DFT results

* β-Si3N4(0001) bearing 6.0 NH2 groups and 6.0 NH groups per nm², reaction N-InMe2* + NH3 → N-InMe(NH2)* + CH4 (co-reactant's ligand exchange; following N-H* + InMe3 → N-InMe2* + CH4; the grafted In is bonded to one N and two NH2 of the surface), 1.50 nm² surface cell: r²SCAN+rVV10 ZPE(TS) − ZPE(adsorbed state) -0.15 eV, ZPE correction to the transition state energy, referenced to the separated reactants -0.07 eV, change in the pre-reaction adsorption energy on including ZPE 0.08 eV, ΔE_ZPE of the overall reaction, from separated reactants to separated products 0.00 eV
* zincblende indium monophosphide, Ru interstitial (Ru(i)), in the lowest-lying minimum on its diffusion path: r²SCAN (remark: a rival form or path lies close; this method missed its lab check) relaxation volume in charge state 0 12.2 Å3
* free pair of neutral selenium and tin atoms, lowest-energy state found, zero impact parameter, as a function of c.m. collision energy: scalar-relativistic PBE0 (remark: not checked against measurements) classical turning point at 1000 eV 0.664 Å, classical turning point at 3000 eV 0.4699 Å
* Si3Ge (P-4m2) with Bi on 4.17% of the Si sites (1.5×10²¹ cm⁻³), ordered alloy, periodic array of neutral dopants, site beside 2 Si and 2 Ge, at the undoped r2SCAN lattice, site symmetry mm2, no spin-orbit coupling: r²SCAN (remark: the same calculation in HSE06 missed its lab check; another form is close in energy, and other methods may prefer it; the sampled k-points may miss some valleys) Fermi energy measured from the top of the valence band 0.996 eV, m*_opt (electrons) 0.473 m_e, bare plasma energy 2.10 eV
* RuHfP [P-62m], r²SCAN geometry: HSE06 + Boltzmann transport with a constant mean free path (remark: the same calculation in r2SCAN missed its lab check; a component's sign depends on the scattering that is assumed; so anisotropic that a polycrystal's value can lie far from the mean) ordinary low-field Hall coefficient RH for B ∥ a at 295 K (negative for electrons) 1.02 ×10⁻¹⁰ m³/C, ordinary Hall resistivity per unit field ρH/B at 295 K for weak B along c (negative for electron-like conduction) 11.8 ×10⁻¹⁰ m³/C, ordinary ⟨RH⟩ (295 K, B → 0, orientation average) 4.63 ×10⁻¹⁰ m³/C
* AlAg2Li [Fm-3m]: HSE06 (remark: not checked against measurements) SF, summed over both spins 35.0 Å⁻², ⟨vF⟩ 14.3 ×10⁵ m/s, N(EF) 0.239 states/(eV atom)
* the reaction Co(Me-amd)2(g) → Co(s) + 2 CH3CN(g) + 2 HCN(g) + H2(g) + 2 CH4(g), Me-amd: N,N'-dimethylacetamidinate: ωB97M(2) with measured sublimation enthalpies (remark: the same calculation in ωB97M-V missed its lab check) reaction enthalpy at 298 K 1.37 eV
* AlSb (aluminium antimonide) [F-43m], intrinsic stacking fault (ISF) on (111), ε⊥ = −3% (tension positive), energies as enthalpies at the resulting constant normal stress: r²SCAN (remark: not checked against measurements) fault energy per unit area 43.4 mJ/m²
* pristine Cu(111), reaction HfCp(NMe2)3 → C11H22HfN3* + H* (by C-H scission; HfCp(NMe2)3 = (cyclopentadienyl)tris(dimethylamido)hafnium) at a full inhibitor layer of hexanethiol (bound by HexSH → C6H13S* + ½ H2; 6.1 per nm²), 1.48 nm² supercell, gas pressure 10 Pa: transition-state theory on r²SCAN+rVV10 (remark: not checked against measurements; a surface atom is drawn up, over an unknown barrier; from a constrained structure, not a true saddle; its electronic state is in doubt; the final products' energy is unknown; with estimated vibrations) log₁₀ of the net reaction rate per surface site (s⁻¹) at 150 °C, side reactions ignored -56.9, log₁₀ of the net reaction rate per surface site (s⁻¹) at 250 °C, side reactions ignored -46.5, log₁₀ of the net reaction rate per surface site (s⁻¹) at 350 °C, side reactions ignored -39.4
* a Si dangling bond (backed by two N and one O) with added OH near the interface of Si4O5N2 on Si(001), 4.1 Å into the amorphous Si4O5N2 from interface 1: HSE06 (remark: one site in one model) integrated spin density in charge state 0 0.00 Bohr magnetons
* GaAs [F-43m], C on Ga's site at the coherent twin boundary on (111), a rotation twin, charge +1: r²SCAN (VASP) (remark: not checked against measurements; uncertain by about 0.005 eV from the potential step across the fault) dopant segregation energy at the site closest to the fault plane, taken from the side of the polar fault with the lower dopant energy, negative values meaning segregation is favored 0.030 eV, minimum segregation energy over sites near the planar fault, for the side of the polar fault on which the defect has the lower energy, negative if bound to the fault -0.036 eV
* 4H-carborundum, Sr-for-Si substitution (Sr(Si)), site 2a, first coordination shell 4 × C, average site–C distance 1.88 Å: DD-RSH-CAM PL FWHM (300 K, hole capture, initial charge -2) 0.43 eV